Calculated properties

Task: estimate the DFT-PBE result for MnO2 [P4_2nm] (remark: doubtful).
Answer: hole mass (harmonic mean over directions) 2.110 m_e

Q: What does DFT-PBEsol give for ZnCdGa4O8 [F-43m] (remark: doubtful)?
A: The hole mass (harmonic mean over directions) is 1.892 m_e.